intermetallic NiPtCuAl (space group Pmmm, orthorhombic) was studied in PBEsol, where its volume per atom equals 12.5 Å³/atom.

Within r2SCAN, ZnMg4Se2Te3 (space group R3m, rhombohedral) is found to have a volume per atom of 29.8 Å³/atom.

Zn3BeS2Se2 (space group Pm, monoclinic) was studied in HSE06, where its volume per atom equals 20.0 Å³/atom.

AlGa2PO7 (space group Cm) was studied in r2SCAN, where its volume per atom equals 10.7 Å³/atom.